Computed values

| Crystal | Symmetry | System | Theory | Remark | Total magnetic moment per atom [μB/atom] |
|---|---|---|---|---|---|
| MnGa12 | Im-3 | - | DFT-r2SCAN | - | 0.2 |
| monoclinic MoGe2O6(001) surface | C2/c | 5.3 Å thick layer | DFT-PBEsol | - | 0.0 |
| Fe4CoAl | - | film with its surfaces parallel to the (110) planes, thickness ~8 Å, In replacing the outermost Al atoms | DFT-r2SCAN | - | 2.1 |
| orthorhombic Co5NiGa6(010) surface | Cmmm | 6.0 Å thick layer | DFT-HSE06 | - | 0.7 |
| orthorhombic Pd3NiZn2(010) surface | Cmmm | 12.7 Å thick layer | DFT-PBEsol | - | 0.1 |
| MnNi5 | Cmmm | - | DFT-r2SCAN | - | 1.2 |
| monoclinic GdRuO4(001) surface | P2_1/c | 3.6 Å thick layer | PBEsol+SOC | not the ground state | 1.3 |
| monoclinic FeCo4NiPd2 | Cm | - | BEEF-vdW | - | 1.4 |
| monoclinic Ru3Co2Ni2 | Cm | - | BEEF-vdW | - | 0.2 |
| La3GeN | - | (100) film, about 10 Å thick (on the ordered crystal's own axes), with Gd for the outermost La | DFT-HSE06 | - | 1.0 |
| NaMn3O6 | C2/m | (010) surface, 4.2 Å film | PBEsol+SOC | - | 1.0 |
| orthorhombic PuSb2 | Cmce | - | rVV10 | - | 1.7 |